Relaxed structures from a DFT study of a regular O atom near the interface of amorphous SiO2 on β-Ga2O3(-201)

They can include metastable forms and reference structures, such as a clean host or a free molecule. Learned potentials proposed many of the starting structures, and made any amorphous part.

A reaction's end (Ga60HO156Si33, charge +1), relaxed in r2SCAN:
250
Lattice="10.5862 0 0 0.3246 10.5813 0 0 0 27.0751" pbc="T T T"
Ga 4.098 6.846 0.303
Ga 7.996 0.608 0.372
Ga 10.266 2.901 0.643
Ga 1.761 4.775 0.692
O 9.785 1.118 0.84
O 3.514 5.178 0.855
O 5.823 7.186 0.902
O 8.052 9.408 0.895
O 1.427 3.041 1.131
O 8.969 6.545 1.052
O 2.074 0.34 1.222
Ga 6.378 8.852 1.314
O 10.762 8.897 1.265
O 6.948 1.651 1.421
O 3.037 8.01 1.389
O 4.118 2.394 1.485
O 6.297 4.49 1.467
O 5.138 10.125 1.524
O 9.078 3.867 1.59
O 0.838 5.984 1.703
Ga 4.559 4.104 2.222
Ga 0.154 0.091 2.278
Ga 5.319 1.225 2.341
Ga 7.445 3.25 2.311
Ga 6.586 6.12 2.332
Ga 9.037 8.47 2.27
Ga 2.477 2.107 2.412
Ga 1.481 7.557 2.431
Ga 3.526 9.62 2.413
Ga 9.697 5.471 2.539
O 7.202 8.011 2.978
O 0.791 1.532 3.325
O 1.708 9.324 3.333
O 9.527 10.064 3.269
O 2.984 3.688 3.418
O 5.083 5.691 3.399
O 10.042 7.297 3.421
O 3.489 0.754 3.464
O 5.786 2.886 3.464
O 7.958 5.327 3.457
O 6.36 0.116 3.651
O 8.528 2.295 3.676
O 4.532 8.556 3.688
O 10.713 4.398 3.758
O 2.314 6.554 3.809
Ga 8.033 0.615 4.168
Ga 10.23 2.693 4.204
Ga 1.846 4.83 4.241
Ga 4.044 6.886 4.266
Ga 6.195 9.054 4.256
Ga 1.546 9.429 5.221
Ga 3.413 0.948 5.302
Ga 5.594 3.091 5.266
Ga 7.777 5.229 5.294
Ga 9.941 7.325 5.284
O 5.089 1.424 5.893
O 7.276 3.566 5.891
O 9.456 5.665 5.919
O 1.024 7.788 5.879
O 3.212 9.857 5.865
O 0.057 0.044 6.018
O 6.587 6.421 6.034
O 8.73 8.515 6.002
O 7.888 0.724 6.057
O 2.26 2.154 6.086
O 10.091 2.82 6.086
O 4.44 4.266 6.089
O 1.681 4.929 6.114
O 3.853 7.043 6.117
O 6.019 9.174 6.088
Ga 9.394 10.046 7.023
Ga 6.099 0.37 7.115
Ga 0.702 1.569 7.074
Ga 8.302 2.466 7.078
Ga 2.897 3.68 7.114
Ga 10.509 4.555 7.112
Ga 5.055 5.8 7.096
Ga 2.085 6.678 7.091
Ga 7.204 7.93 7.095
Ga 4.237 8.812 7.114
O 9.498 1.218 8.093
O 3.286 5.427 8.13
O 0.537 6.092 8.147
O 5.455 7.561 8.101
O 2.691 8.212 8.127
O 7.616 9.687 8.084
O 4.866 10.36 8.135
O 6.781 1.878 8.195
O 1.105 3.322 8.162
O 8.952 3.953 8.191
O 1.692 0.51 8.337
O 6.087 4.744 8.345
O 8.233 6.842 8.332
O 10.392 8.978 8.278
O 3.914 2.632 8.392
Ga 9.937 7.293 8.83
Ga 1.508 9.406 8.843
Ga 7.773 5.158 8.906
Ga 3.378 0.957 8.961
Ga 5.598 3.076 8.964
Ga 9.348 1.337 9.921
Ga 5.275 7.692 9.944
Ga 7.412 9.849 9.926
Ga 0.96 3.431 10.025
Ga 3.147 5.537 9.976
O 4.827 6.006 10.525
O 6.98 8.137 10.466
O 9.119 10.265 10.477
O 0.398 1.79 10.611
O 2.629 3.901 10.633
O 2.02 6.789 10.726
O 9.805 7.337 10.705
O 4.2 8.933 10.703
O 1.302 9.444 10.69
O 3.148 1.157 10.786
O 5.605 3.267 10.832
O 7.647 5.226 10.803
O 5.982 0.37 10.861
O 10.355 4.596 10.902
O 8.315 2.314 11.247
Ga 7.987 7.045 11.599
Ga 10.213 9.171 11.628
Ga 0.512 6.184 11.662
Ga 2.666 8.395 11.695
Ga 5.757 4.951 11.835
Ga 1.486 0.71 11.903
Ga 8.79 4.134 11.946
Ga 4.646 10.489 11.932
Ga 6.411 1.891 11.967
Ga 3.545 2.823 12.01
O 8.659 8.604 12.583
O 10.383 0.162 12.666
O 6.408 6.518 12.712
O 2.939 10.007 12.686
O 4.757 1.606 12.793
O 0.704 7.854 12.821
Ga 9.146 1.433 12.889
O 1.935 2.31 12.935
O 4.21 4.44 12.861
O 8.985 5.938 12.944
O 1.407 5.157 12.999
O 3.579 7.281 12.964
O 6.969 3.708 13.171
O 5.689 9.395 13.238
O 7.485 0.814 13.329
O 9.687 3.124 13.338
Ga 7.456 9.618 13.428
Ga 3.071 5.674 13.604
Ga 5.257 7.66 13.611
Ga 0.848 3.54 13.737
Si 8.51 6.484 14.435
Si 0.61 7.863 14.455
O 7.502 7.852 14.708
Si 6.99 3.843 14.83
O 0.891 9.36 14.94
O 1.732 6.846 15.043
O 9.858 7.142 15.058
O 7.829 5.22 15.187
O 4.878 7.245 15.339
O 0.756 4.198 15.446
O 7.668 2.525 15.5
O 5.515 3.958 15.516
O 9.264 0.362 15.603
O 3.17 5.143 15.666
H 7.21 7.971 15.653
Si 1.535 5.491 15.962
Si 0.493 10.415 16.093
O 1.154 1.114 16.303
Si 8.116 1.245 16.373
O 3.233 2.77 16.421
Si 4.189 4.065 16.419
Si 4.826 8.019 16.714
O 6.861 0.321 16.849
O 3.899 9.361 16.797
O 6.402 8.465 17.035
Si 2.124 1.982 17.303
O 0.978 5.957 17.374
O 0.5 9.51 17.421
O 8.899 1.697 17.698
O 4.488 4.551 17.94
O 4.259 7.121 17.942
Si 6.769 9.769 17.966
O 3.05 1.035 18.208
O 8.088 4.128 18.152
O 1.292 2.922 18.33
Si 3.807 10.082 18.268
O 9.14 6.412 18.661
Si 8.428 2.711 18.848
Si 4.877 5.897 18.797
O 6.479 6.131 18.762
Si 10.761 6.26 18.755
O 5.372 10.047 18.781
Si 0.988 9.186 18.934
O 8.009 9.485 18.968
Si 7.898 5.451 19.074
O 2.585 9.41 19.11
O 0.739 7.645 19.316
O 7.045 2.186 19.519
Si 0.603 3.422 19.726
O 0.523 5.035 19.725
O 9.691 2.814 19.844
O 10.549 10.095 19.814
Si 9.001 9.782 20.242
O 4.308 5.92 20.306
O 7.884 4.967 20.613
Si 6.915 1.548 21.019
O 8.076 0.441 21.058
O 1.384 3.034 21.058
O 5.463 0.875 21.237
O 9.092 8.551 21.288
O 3.291 10.288 21.704
Si 4.38 5.594 21.92
O 7.311 2.727 22.045
Si 7.286 4.347 21.998
Si 4.121 0.814 22.148
O 5.721 4.72 22.132
O 3.54 2.301 22.17
Si 2.328 3.335 22.334
O 3.013 4.799 22.298
O 0.865 8.801 22.527
Si 9.804 8.664 22.754
Si 2.148 9.784 22.812
O 4.501 6.873 22.909
O 8.254 4.921 23.146
O 1.184 0.595 23.295
O 9.257 10.02 23.477
O 9.294 7.354 23.56
O 4.556 0.497 23.669
O 1.466 3.105 23.713
O 3.054 9.19 24.007
Si 8.253 6.219 24.118
O 6.712 6.624 24.245
Si 0.915 1.731 24.39
Si 5.204 7.173 24.377
Si 4.396 9.889 24.635
O 9.921 1.61 24.732
O 5.515 8.753 24.651
Si 8.989 0.251 24.878
O 8.713 5.797 25.592
O 4.262 6.668 25.576
O 7.673 0.73 25.654
O 1.661 1.435 25.815
O 9.925 9.7 25.889
O 4.075 10.478 26.111
O 0.228 7.231 26.305
O 1.801 9.378 26.329
Si 2.255 0.174 26.663
O 10.707 4.637 26.713
Si 0.366 8.784 26.685
Si 9.779 6.043 26.757

A reaction's end (Ga60HO156Si33, charge +1), relaxed in r2SCAN:
250
Lattice="10.5862 0 0 0.3246 10.5813 0 0 0 27.0751" pbc="T T T"
Ga 4.104 6.837 0.295
Ga 8.001 0.595 0.368
Ga 10.269 2.891 0.633
Ga 1.765 4.763 0.684
O 9.788 1.108 0.842
O 3.518 5.168 0.848
O 5.827 7.173 0.902
O 8.056 9.396 0.894
O 1.427 3.033 1.13
O 8.977 6.539 1.053
O 2.073 0.333 1.225
Ga 6.382 8.839 1.308
O 10.769 8.885 1.265
O 6.952 1.637 1.418
O 3.041 7.999 1.383
O 4.121 2.381 1.478
O 6.302 4.477 1.462
O 5.142 10.111 1.525
O 9.081 3.854 1.585
O 0.844 5.969 1.701
Ga 4.563 4.091 2.211
Ga 0.157 0.08 2.275
Ga 5.323 1.213 2.335
Ga 7.449 3.235 2.304
Ga 6.59 6.107 2.328
Ga 9.041 8.454 2.263
Ga 2.48 2.094 2.406
Ga 1.485 7.547 2.422
Ga 3.529 9.609 2.409
Ga 9.7 5.457 2.533
O 7.206 7.997 2.975
O 0.795 1.519 3.325
O 1.712 9.312 3.328
O 9.532 10.047 3.266
O 2.989 3.675 3.409
O 5.088 5.676 3.395
O 10.045 7.282 3.417
O 3.492 0.743 3.46
O 5.789 2.872 3.457
O 7.962 5.314 3.454
O 6.363 0.104 3.648
O 8.528 2.28 3.674
O 4.534 8.544 3.684
O 10.712 4.387 3.757
O 2.316 6.543 3.802
Ga 8.038 0.598 4.162
Ga 10.231 2.68 4.195
Ga 1.848 4.819 4.224
Ga 6.198 9.041 4.248
Ga 4.047 6.873 4.253
Ga 1.543 9.417 5.213
Ga 3.413 0.933 5.297
Ga 5.598 3.07 5.257
Ga 7.78 5.212 5.288
Ga 9.942 7.309 5.275
O 5.09 1.406 5.89
O 7.278 3.551 5.889
O 9.455 5.653 5.924
O 1.025 7.773 5.87
O 3.21 9.841 5.857
O 0.054 0.032 6.01
O 6.593 6.403 6.036
O 8.733 8.493 6.006
O 7.888 0.698 6.051
O 2.255 2.138 6.078
O 10.087 2.809 6.079
O 4.447 4.245 6.085
O 1.685 4.912 6.098
O 3.859 7.026 6.106
O 6.02 9.155 6.081
Ga 9.395 10.032 7.022
Ga 6.1 0.341 7.109
Ga 0.697 1.554 7.072
Ga 8.307 2.447 7.066
Ga 2.895 3.663 7.099
Ga 10.511 4.533 7.1
Ga 5.059 5.781 7.086
Ga 2.093 6.66 7.067
Ga 7.206 7.913 7.093
Ga 4.236 8.796 7.102
O 9.497 1.209 8.085
O 3.288 5.41 8.112
O 0.555 6.063 8.135
O 5.456 7.545 8.095
O 2.693 8.189 8.116
O 7.61 9.65 8.091
O 4.859 10.343 8.122
O 6.789 1.852 8.172
O 1.097 3.31 8.155
O 8.95 3.937 8.201
O 1.692 0.492 8.326
O 6.085 4.728 8.348
O 10.405 8.959 8.257
O 3.907 2.614 8.376
O 8.231 6.828 8.35
Ga 9.955 7.271 8.784
Ga 1.517 9.389 8.835
Ga 5.6 3.042 8.918
Ga 7.77 5.14 8.914
Ga 3.374 0.941 8.952
Ga 9.325 1.349 9.918
Ga 3.119 5.521 9.949
Ga 5.251 7.686 9.929
Ga 7.417 9.801 9.943
Ga 0.922 3.433 10.021
O 9.13 10.258 10.421
O 4.801 5.998 10.505
O 6.949 8.087 10.513
O 0.383 1.787 10.594
O 2.6 3.89 10.614
O 2.03 6.779 10.732
O 9.855 7.309 10.658
O 4.17 8.922 10.676
O 1.31 9.441 10.68
O 5.956 0.35 10.796
O 3.129 1.151 10.775
O 5.623 3.204 10.784
O 7.604 5.243 10.828
O 10.318 4.59 10.936
O 8.294 2.296 11.273
Ga 8.129 7.063 11.519
Ga 10.234 9.208 11.606
Ga 5.687 4.854 11.713
Ga 0.532 6.17 11.668
Ga 2.661 8.385 11.71
Ga 1.474 0.708 11.895
Ga 6.417 1.807 11.946
Ga 4.641 10.469 11.908
Ga 3.508 2.784 12.001
Ga 8.744 4.131 12.004
O 8.676 8.65 12.465
O 10.38 0.176 12.656
O 2.934 10.006 12.678
O 4.755 1.59 12.763
O 4.18 4.394 12.81
O 6.162 6.377 12.82
O 0.7 7.86 12.816
Ga 9.115 1.41 12.942
O 1.912 2.299 12.935
O 1.408 5.148 13.005
O 8.892 5.993 12.957
O 3.571 7.294 13.001
O 6.978 3.726 13.182
O 5.693 9.402 13.156
O 7.468 0.734 13.33
O 9.671 3.11 13.362
Ga 7.48 9.499 13.529
Ga 3.087 5.656 13.586
H 6.528 5.907 13.581
Ga 0.834 3.533 13.75
Ga 5.182 7.789 13.773
Si 8.454 6.628 14.466
Si 0.6 7.904 14.455
O 7.382 7.858 14.521
Si 6.999 3.852 14.849
O 0.908 9.4 14.932
O 1.686 6.861 15.047
O 7.76 5.295 15.146
O 9.816 7.256 15.065
O 0.735 4.209 15.448
O 4.789 7.274 15.438
O 7.687 2.547 15.514
O 5.507 3.966 15.5
O 9.265 0.384 15.605
O 3.153 5.146 15.62
Si 1.517 5.505 15.955
Si 0.501 10.447 16.094
O 1.144 1.161 16.293
Si 8.119 1.257 16.396
O 3.227 2.79 16.417
Si 4.179 4.087 16.405
Si 4.833 8.064 16.811
O 6.856 0.36 16.881
O 3.892 9.406 16.862
O 6.367 8.5 17.158
Si 2.105 2.024 17.305
O 0.971 5.957 17.376
O 0.526 9.552 17.426
O 8.918 1.718 17.709
O 4.469 4.585 17.919
O 4.226 7.154 18.018
Si 6.748 9.816 18.012
O 3.004 1.087 18.24
O 8.088 4.139 18.16
O 1.277 2.984 18.317
Si 3.801 10.146 18.32
O 9.136 6.427 18.666
Si 4.862 5.909 18.815
O 6.464 6.127 18.773
Si 10.758 6.286 18.756
O 5.362 10.165 18.835
Si 8.442 2.728 18.862
Si 0.995 9.222 18.944
O 7.998 9.546 19.012
Si 7.893 5.467 19.077
O 2.582 9.459 19.161
O 0.74 7.675 19.298
O 7.068 2.192 19.544
Si 0.61 3.463 19.732
O 0.527 5.076 19.745
O 10.551 10.123 19.824
O 9.704 2.845 19.858
O 4.304 5.886 20.327
Si 9.008 9.812 20.266
O 7.884 4.986 20.619
Si 6.943 1.565 21.049
O 8.109 0.466 21.109
O 1.407 3.066 21.053
O 5.493 0.894 21.281
O 9.109 8.565 21.296
O 3.32 10.3 21.724
Si 4.389 5.596 21.942
Si 7.3 4.367 22.008
O 7.335 2.75 22.068
Si 4.142 0.831 22.171
O 3.547 2.313 22.182
O 5.736 4.731 22.166
Si 2.336 3.349 22.344
O 3.025 4.81 22.344
O 0.891 8.804 22.526
Si 9.83 8.67 22.756
Si 2.169 9.792 22.817
O 4.516 6.891 22.911
O 8.277 4.941 23.148
O 1.19 0.597 23.3
O 9.286 10.022 23.485
O 9.324 7.364 23.57
O 4.562 0.521 23.699
O 1.465 3.108 23.716
O 3.067 9.2 24.02
Si 8.272 6.235 24.117
O 6.733 6.649 24.241
Si 0.924 1.732 24.394
Si 5.221 7.187 24.376
Si 4.407 9.9 24.649
O 5.528 8.766 24.664
O 9.932 1.61 24.752
Si 9.001 0.25 24.884
O 8.718 5.805 25.595
O 4.28 6.668 25.571
O 7.679 0.727 25.653
O 1.675 1.436 25.817
O 9.923 9.695 25.902
O 4.084 10.475 26.13
O 0.242 7.224 26.308
O 1.803 9.379 26.329
Si 2.259 0.173 26.665
O 10.71 4.63 26.708
Si 0.373 8.778 26.685
Si 9.787 6.039 26.756

A reaction's end (Ga60HO156Si33, charge +1), relaxed in r2SCAN:
250
Lattice="10.5862 0 0 0.3246 10.5813 0 0 0 27.0751" pbc="T T T"
Ga 4.099 6.843 0.301
Ga 7.998 0.608 0.369
Ga 10.269 2.903 0.636
Ga 1.763 4.775 0.688
O 9.785 1.121 0.841
O 3.514 5.178 0.862
O 5.823 7.186 0.9
O 8.054 9.409 0.896
O 1.427 3.045 1.135
O 8.971 6.549 1.055
O 2.071 0.34 1.223
Ga 6.379 8.852 1.304
O 10.766 8.897 1.266
O 6.951 1.652 1.42
O 3.038 8.011 1.384
O 4.119 2.395 1.481
O 6.299 4.493 1.463
O 5.141 10.125 1.52
O 9.08 3.87 1.583
O 0.841 5.985 1.699
Ga 4.561 4.105 2.218
Ga 0.156 0.093 2.275
Ga 5.321 1.227 2.333
Ga 7.448 3.254 2.303
Ga 6.588 6.122 2.329
Ga 9.039 8.47 2.268
Ga 2.478 2.108 2.409
Ga 1.482 7.559 2.427
Ga 3.527 9.621 2.405
Ga 9.7 5.472 2.535
O 7.202 8.012 2.975
O 0.794 1.532 3.325
O 1.714 9.326 3.332
O 9.529 10.066 3.266
O 2.989 3.686 3.42
O 5.087 5.693 3.399
O 10.047 7.299 3.417
O 3.491 0.755 3.459
O 5.788 2.89 3.458
O 7.96 5.327 3.454
O 6.359 0.122 3.65
O 8.53 2.301 3.671
O 4.53 8.559 3.686
O 10.716 4.4 3.754
O 2.317 6.556 3.804
Ga 8.034 0.621 4.157
Ga 10.233 2.695 4.198
Ga 1.848 4.833 4.233
Ga 6.195 9.057 4.246
Ga 4.047 6.888 4.263
Ga 1.559 9.432 5.218
Ga 3.414 0.956 5.292
Ga 5.594 3.103 5.257
Ga 7.78 5.229 5.29
Ga 9.948 7.327 5.277
O 5.088 1.436 5.889
O 7.276 3.567 5.892
O 9.459 5.67 5.914
O 1.03 7.794 5.876
O 3.221 9.866 5.872
O 0.067 0.05 6.007
O 7.893 0.731 6.048
O 6.588 6.424 6.024
O 8.736 8.521 5.986
O 2.262 2.158 6.08
O 10.094 2.824 6.079
O 4.442 4.275 6.083
O 1.681 4.936 6.106
O 3.856 7.053 6.113
O 6.022 9.182 6.08
Ga 9.413 10.049 7.003
Ga 6.104 0.378 7.089
Ga 0.706 1.573 7.069
Ga 8.309 2.468 7.074
Ga 2.897 3.688 7.104
Ga 10.513 4.561 7.104
Ga 5.054 5.81 7.093
Ga 2.088 6.687 7.086
Ga 7.21 7.927 7.074
Ga 4.244 8.819 7.119
O 7.631 9.693 8.046
O 9.504 1.223 8.084
O 1.11 3.327 8.149
O 3.283 5.433 8.119
O 0.544 6.096 8.146
O 5.461 7.576 8.098
O 2.697 8.219 8.131
O 6.783 1.865 8.209
O 8.956 3.958 8.182
O 4.895 10.368 8.155
O 1.697 0.508 8.332
O 6.096 4.75 8.328
O 8.244 6.851 8.315
O 10.401 8.978 8.268
O 3.917 2.636 8.38
Ga 9.945 7.296 8.836
Ga 5.6 3.089 8.944
Ga 7.781 5.169 8.897
Ga 1.511 9.407 8.861
Ga 3.377 0.962 8.952
Ga 9.356 1.362 9.915
Ga 5.271 7.72 9.949
Ga 7.469 9.828 9.86
Ga 0.971 3.444 10.009
Ga 3.135 5.557 9.962
O 6.994 8.139 10.437
O 9.154 10.27 10.447
O 4.822 6.019 10.476
O 0.421 1.797 10.586
O 2.641 3.907 10.608
O 2.032 6.81 10.74
O 9.807 7.345 10.71
O 4.202 8.969 10.711
O 1.307 9.447 10.706
O 3.178 1.15 10.782
O 5.612 3.27 10.815
O 7.659 5.234 10.785
O 10.384 4.623 10.879
O 6.187 0.213 11.125
O 8.346 2.36 11.213
Ga 7.984 7.055 11.62
Ga 10.21 9.17 11.649
Ga 0.525 6.202 11.673
Ga 2.692 8.393 11.726
Ga 5.727 4.982 11.801
Ga 1.462 0.717 11.887
Ga 8.824 4.16 11.903
Ga 3.526 2.849 12.007
Ga 4.578 10.499 12.006
Ga 6.425 2.028 12.059
O 6.386 6.526 12.639
O 8.595 8.662 12.564
O 10.369 0.182 12.659
O 2.887 10.022 12.712
O 4.742 1.628 12.779
O 4.2 4.461 12.841
O 0.667 7.857 12.838
Ga 7.295 9.882 12.781
Ga 9.166 1.478 12.901
O 1.923 2.322 12.914
O 8.974 5.932 12.942
O 1.437 5.174 12.993
O 3.649 7.309 12.98
O 6.933 3.685 13.177
O 7.491 0.947 13.332
O 9.699 3.169 13.319
O 5.636 9.42 13.279
Ga 3.095 5.723 13.626
Ga 0.861 3.566 13.734
Ga 5.369 7.662 13.705
Si 8.503 6.397 14.467
Si 0.572 7.858 14.476
O 7.372 7.59 14.7
Si 6.984 3.781 14.846
O 1.706 6.838 15.042
O 0.878 9.35 14.954
O 9.82 7.136 15.074
O 7.927 5.07 15.194
O 0.744 4.197 15.445
O 4.791 7.235 15.375
O 7.614 2.454 15.52
O 5.507 3.964 15.518
O 9.265 0.351 15.624
H 7.252 7.876 15.633
O 3.156 5.133 15.668
Si 1.524 5.486 15.968
Si 0.486 10.406 16.112
O 1.16 1.096 16.321
Si 8.098 1.194 16.398
O 3.23 2.759 16.426
Si 4.181 4.059 16.424
Si 4.797 8.012 16.749
O 3.874 9.357 16.837
O 6.848 0.293 16.908
O 6.372 8.441 17.066
Si 2.126 1.97 17.316
O 0.965 5.95 17.379
O 0.495 9.497 17.438
O 8.893 1.681 17.708
O 4.476 4.543 17.946
O 4.232 7.112 17.98
Si 6.745 9.733 18.001
O 3.054 1.037 18.234
O 8.087 4.117 18.166
O 1.29 2.918 18.333
Si 3.794 10.079 18.306
O 9.131 6.403 18.675
Si 4.866 5.884 18.812
O 6.468 6.114 18.771
Si 10.752 6.252 18.764
O 5.354 10.024 18.825
Si 8.428 2.698 18.855
Si 0.974 9.179 18.953
O 7.985 9.439 19.003
Si 7.889 5.439 19.085
O 2.564 9.421 19.148
O 0.734 7.634 19.328
O 7.046 2.179 19.534
Si 0.602 3.414 19.731
O 0.519 5.027 19.733
O 10.526 10.08 19.83
O 9.693 2.802 19.852
O 4.306 5.892 20.325
Si 8.981 9.758 20.262
O 7.873 4.96 20.627
Si 6.911 1.54 21.03
O 8.056 0.418 21.077
O 1.392 3.029 21.06
O 5.45 0.885 21.242
O 9.086 8.529 21.309
O 3.286 10.29 21.718
Si 4.379 5.581 21.937
Si 7.283 4.335 22.012
O 7.314 2.715 22.06
Si 4.118 0.812 22.16
O 3.531 2.296 22.208
O 5.718 4.705 22.16
Si 2.32 3.333 22.346
O 3.008 4.795 22.323
O 0.866 8.792 22.54
Si 9.806 8.65 22.768
Si 2.146 9.779 22.823
O 4.503 6.868 22.917
O 8.254 4.911 23.158
O 1.177 0.586 23.313
O 9.256 10.008 23.486
O 9.302 7.343 23.582
O 4.572 0.479 23.674
O 1.444 3.105 23.717
O 3.056 9.184 24.015
Si 8.253 6.209 24.126
O 6.714 6.622 24.253
Si 0.902 1.73 24.395
Si 5.204 7.163 24.386
Si 4.397 9.883 24.643
O 9.907 1.609 24.737
O 5.509 8.741 24.683
Si 8.98 0.247 24.88
O 8.707 5.786 25.604
O 4.259 6.646 25.578
O 7.662 0.724 25.654
O 1.646 1.442 25.824
O 9.917 9.704 25.9
O 4.069 10.488 26.112
O 0.225 7.233 26.304
O 1.796 9.381 26.328
Si 2.248 0.179 26.662
O 10.712 4.639 26.71
Si 0.364 8.785 26.685
Si 9.779 6.043 26.758
